Computed values

## SrZn₄Cu in Cmmm, orthorhombic
r²SCAN results
remark: doubtful
ΔE_mix vs. P6/mmm SrCu₅ and P6/mmm SrZn₅: -11.31 meV per atom